Computed values

Q: What does r²SCAN give for L12 Rh₃Zr in Pm3̄m?
A: The relative increase in electrical resistivity with temperature at 300 K is 0.36 % per K, the volume resistivity at 77 K is 1.7 μΩ cm, the 8 nm wire resistivity at 300 K along the best of three axes is 19 μΩ cm, the electronic mean free path λ at T = 300 K weighted by contribution to the current is 7.3 nm, the Drude momentum relaxation time at 300 K is 11 fs and the electronic thermal conductivity LσT at 300 K (Wiedemann–Franz) is 62 W/m·K.

Task: estimate the r²SCAN result for AlGaO₆Te in P4₂nm.
Answer: computed minimum direct band gap 2.53 eV and computed band gap including spin-orbit coupling 2.54 eV

Task: estimate the r2SCAN+U and HSE06 result for NiO₈V₃ in C2.
Answer: elastic stiffness constant C46 -0.2 GPa

Task: estimate the r2SCAN+U and HSE06 result for Bi2MnGaO6 in P1 (remark: signs depend on the cell's orientation).
Answer: piezoelectric coefficient d21 -13.6 pC/N, piezoelectric coefficient d22 -27.2 pC/N, piezoelectric coefficient d23 25.4 pC/N, piezoelectric coefficient d24 -8.2 pC/N, piezoelectric coefficient d25 5.9 pC/N and piezoelectric coefficient d26 13.6 pC/N